We ran r²SCAN on CaBe(CO3)2 (C2, no. 5) and found that its calculated density is 2.22 g/cm3, its ΔE vs. competing phases is 29 meV/atom and its cohesive energy per atom is 6.03 eV atom⁻¹.
Measurements on BaO (phase not stated) find a band gap of 3.98 eV (2 K, direct, at X). We ran mBJ on NiAs-type barium oxide (P63/mmc, no. 194) and found that its computed TB-mBJ bandgap is 3.85 eV.
We ran r²SCAN+U on NiMnCl4 (P21212, no. 18) and found that its largest atom-resolved magnetic moment is 4.46 μ_B, its net magnetization is 0.00 T and its E(lowest non-FM order) − E(FM) is -40 meV per magnetic atom.
When BiIr2SbS2 (P21, no. 4) is calculated with r²SCAN+rVV10, the rigidity modulus is 92 GPa and the modulus of elasticity is 229 GPa.
We ran r²SCAN+rVV10 on FeClF (Pmmn, no. 59) and found that its calculated density is 3.48 g/cm3 and its cohesive energy per atom is 4.08 eV atom⁻¹.
When YBiO4 (Fddd) (no spin) is calculated with r²SCAN+rVV10, the calculated density is 7.87 g/cm3 and the cohesive energy per atom is 5.24 eV atom⁻¹.
We ran r²SCAN+U on MnV2O5 (Cmcm) and found that its enthalpy of formation is -2.38 eV atom⁻¹.
When Sr2SiO3Br2 (I4/m, no. 87) is calculated with r²SCAN, the average volume per atom is 19.8 Å3/atom.
When Rb3YF6 (Fm-3m, no. 225) is calculated with GGA-PBE, the calculated density is 3.33 g/cm3, the ΔE vs. competing phases is 49 meV/atom and the cohesive energy per atom is 4.62 eV atom⁻¹.
We ran a learned potential, on a structure that the potential relaxed and DFT didn't on Mo2As3 (C2/m, no. 12) and found that its V_MLIP (MLIP-relaxed geometry, not DFT-relaxed) is 17.91 Å3/atom, its formation energy from a machine-learning potential on its own relaxed structure without DFT relaxation is -0.152 eV atom⁻¹ and its ML-potential decomposition energy (negative if stable, structure relaxed by the potential and not by DFT) is 171 meV/atom.
We ran a learned potential, on a structure that the potential relaxed and DFT didn't on C20Sb3O2F5 (P1, no. 1) and found that its V_MLIP (MLIP-relaxed geometry, not DFT-relaxed) is 13.32 Å3/atom, its formation energy from a machine-learning potential on its own relaxed structure without DFT relaxation is -0.674 eV atom⁻¹ and its ML-potential decomposition energy (negative if stable, structure relaxed by the potential and not by DFT) is 35 meV/atom.
When KW(PO4)2 (C2/m) is calculated with r²SCAN, the rigidity modulus is 26 GPa and the modulus of elasticity is 64 GPa.
We ran r²SCAN on P4N4Br8 (I-4, no. 82) and found that its high-frequency dielectric constant ε∞ is 3.24.
When Li2Ir (P-3m1, no. 164) is calculated with r²SCAN, the bulk modulus B0 is 76 GPa.
We ran r²SCAN on Pd2AgSi (P4/mmm, no. 123) and found that its average volume per atom is 14.8 Å3/atom.
When Pb2PrI7 (P-1, no. 2) is calculated with r²SCAN+rVV10 (remark: 4f moments left out), the magnetic moment per atom is 0.00 μB/atom.